DFT results

We ran DFT (PBEsol) on Ba3FeSb2O6 [P-3m1, #164] (remark: not the ground state) and found that its electronic DOS in a window of about ±0.4 eV centered on the Fermi energy is 0.434 states/eV per atom, its spin polarization ratio near the Fermi energy is -53.79 % and its max. atomic spin moment m_s is 3.504 μB.
We ran DFT (PBEsol) on Br replacing Te (Br_Te) (5-fold site) in Sc4Te4Se [C2/m, #12] (1/12 substitution) and found that its electronic DOS in a window of about ±0.4 eV centered on the Fermi energy is 0.455 states/eV per atom.
We ran HISS on a neutral Cu vacancy in Ni2CuAl3 [P21/m] (24-atom cell) and found that its electronic DOS in a window of about ±0.4 eV centered on the Fermi energy is 0.213 states/eV per atom.
When a neutral B vacancy (V_B) in MgB [R-3m, #166] (52-atom host supercell) is calculated with v2-sregTM, the electronic DOS in a window of about ±0.4 eV centered on the Fermi energy is 0.199 states/eV per atom.
We ran WC on a neutral Co vacancy (V_Co) (14-fold site) in Fe5Co6Si [Immm, #71] (24-atom host supercell) and found that its electronic DOS in a window of about ±0.4 eV centered on the Fermi energy is 0.748 states/eV per atom, its spin polarization ratio near the Fermi energy is -51.32 %, its total magnetic moment per cell is 45.51 μB and its max. atomic spin moment m_s is 2.918 μB.
We ran optB88-vdW on Sb replacing Te (Sb_Te) (site 3 of 3) in ordered HfSSe0.25Te0.75 [P1, #1] (1/6 substitution) (remark: doubtful: the average over energy may be far from the value at the Fermi level itself, and can even change the other way) and found that its electronic DOS in a window of about ±0.4 eV centered on the Fermi energy is 0.198 states/eV per atom.
We ran DFT-LDA on I replacing Te (I_Te) (site 2 of 4) in NbMo3Se4Te4 [P3m1, #156] (x_I = 25%) (remark: doubtful: the average over energy may be far from the value at the Fermi level itself, and can even change the other way) and found that its electronic DOS in a window of about ±0.4 eV centered on the Fermi energy is 0.191 states/eV per atom.
When IrRh2Al4 [Cmmm, #65] is calculated with DFT (PBEsol), the electronic DOS in a window of about ±0.4 eV centered on the Fermi energy is 0.370 states/eV per atom, the isotropic shear modulus μ (Hill approximation) is 86.66 GPa, the Young's modulus E in the Hill approximation is 224.4 GPa, the polycrystalline Poisson's ratio ν (Hill average) is 0.294, the longitudinal sound velocity v_l (polycrystalline) is 6.023 km/s and the transverse wave speed c_T in a polycrystalline solid is 3.251 km/s.
When Li replacing vanadium (Li_V) in spinel Mg2VO4 (x_Li = 25%) is calculated with DFT (PBEsol), the electronic DOS in a window of about ±0.4 eV centered on the Fermi energy is 0.108 states/eV per atom, the total magnetic moment per cell is 0.000 μB and the max. atomic spin moment m_s is 0.000 μB.
When Mg2Pd5Ag3Au2 [Cm, #8] is calculated with vdW-DF-C09, the electronic DOS in a window of about ±0.4 eV centered on the Fermi energy is 0.357 states/eV per atom.
When La2IrGe3 [Fmmm, #69] is calculated with r2SCAN meta-GGA, the electronic DOS in a window of about ±0.4 eV centered on the Fermi energy is 0.424 states/eV per atom.
We ran BEEF-vdW on La replacing Y (La_Y) in Y2MnIr4Si3 [P-4m2, #115] (1/8 substitution) (remark: not the ground state) and found that its electronic DOS in a window of about ±0.4 eV centered on the Fermi energy is 0.579 states/eV per atom, its spin polarization ratio near the Fermi energy is -10.36 %, its total magnetic moment per cell is 12.48 μB and its max. atomic spin moment m_s is 3.164 μB.
When Ag replacing Ru (Ag_Ru) in Ta3Ru [P4/mmm, #123] (1/8 substitution) is calculated with DFT (PBEsol), the electronic DOS in a window of about ±0.4 eV centered on the Fermi energy is 0.617 states/eV per atom.
We ran DFT (PBEsol) on I replacing S (I_S) (6-fold site) in Nb6SnS8 [P-3, #147] (1/16 substitution) and found that its electronic DOS in a window of about ±0.4 eV centered on the Fermi energy is 0.351 states/eV per atom.
We ran DFT (PBEsol) on MnCo5Ni4 [Pmmm, #47] (remark: doubtful) and found that its electronic DOS in a window of about ±0.4 eV centered on the Fermi energy is 1.311 states/eV per atom, its spin polarization ratio near the Fermi energy is -46.77 %, its isotropic shear modulus μ (Hill approximation) is 131.0 GPa, its Young's modulus E in the Hill approximation is 330.8 GPa, its max. atomic spin moment m_s is 1.699 μB and its polycrystalline Poisson's ratio ν (Hill average) is 0.262.
We ran optB88-vdW on Ta replacing Nb (Ta_Nb) in NbVInC [P-3m1, #164] (1/8 substitution) and found that its electronic DOS in a window of about ±0.4 eV centered on the Fermi energy is 0.598 states/eV per atom.
We ran r2SCAN meta-GGA on In replacing vanadium (In_V) in CsCl-type VRu (1/16 substitution) and found that its electronic DOS in a window of about ±0.4 eV centered on the Fermi energy is 1.339 states/eV per atom.
When Ni replacing Pd (Ni_Pd) in PtPdSi [Pnma, #62] (1/8 substitution) is calculated with DFT (PBEsol), the electronic DOS in a window of about ±0.4 eV centered on the Fermi energy is 0.199 states/eV per atom.
We ran r2SCAN meta-GGA on Ti replacing Sc (Ti_Sc) (8-fold site) in Sc3Zn2In [P4/mmm, #123] (1/12 substitution) and found that its electronic DOS in a window of about ±0.4 eV centered on the Fermi energy is 0.582 states/eV per atom, its spin polarization ratio near the Fermi energy is 9.67 % and its max. atomic spin moment m_s is 1.075 μB.
When Ru2IrCuAl4 [P4/mmm, #123] is calculated with r2SCAN+SOC, the electronic DOS in a window of about ±0.4 eV centered on the Fermi energy is 0.302 states/eV per atom.
When Zn replacing Al (Zn_Al) in ordered CaGa0.5Al0.5 [Cmcm, #63] (1/8 substitution) is calculated with DFT (PBEsol), the electronic DOS in a window of about ±0.4 eV centered on the Fermi energy is 0.613 states/eV per atom.
When La2Nb25C27 [Immm] (close pair) is calculated with HSE06 hybrid DFT, the electronic DOS in a window of about ±0.4 eV centered on the Fermi energy is 0.286 states/eV per atom.
When Sr replacing La (Sr_La) in La2RhPt3Si4 [C222, #21] (1/6 substitution) is calculated with optPBE-vdW, the electronic DOS in a window of about ±0.4 eV centered on the Fermi energy is 0.507 states/eV per atom.
When a neutral Hf vacancy (V_Hf) (next to 3 C and 3 N) in Hf6C3N2O [P-1, #2] (36-atom host supercell) is calculated with DFT (PBEsol), the electronic DOS in a window of about ±0.4 eV centered on the Fermi energy is 0.208 states/eV per atom.